compound  space group  theory  electron density-of-states effective mass [m₀]  CB effective density of states at room temperature [per cm³]  energy difference from the first conduction band to the next with the same spin [eV]  absolute energy difference between the majority- and minority-spin conduction band edges [eV]  hole effective mass m_p* [m₀]  hole DOS effective mass [m₀]
NbTiF6  I4/mmm  r2SCAN+U  13  1.1e+21  0.00  0.59  5.3  13